{"compound": "Sc4Co2PdZn", "space_group": "R-3m", "system": "AFM, alternating (0001) planes", "method": "PBEsol", "DOS near EF (about ±0.4 eV) [states/eV per atom]": 0.680, "total energy with respect to the ferromagnetically initialised solution [meV per Co atom]": 0.00}